{"compound": "Hf2TiCN2", "space_group": "Imm2", "system": "(0 1 0) surface, 9.0 Å thick film", "method": "PBE+rVV10L", "remark": "doubtful: it includes the strain energy of another functional's geometry", "surface formation energy [J m⁻²]": 1.78}
{"compound": "ZnCl2", "space_group": "Pna21", "system": "(100) surface, 9.6 Å film", "method": "TPSS", "remark": "doubtful: it includes the strain energy of another functional's geometry", "surface formation energy [J m⁻²]": 0.21}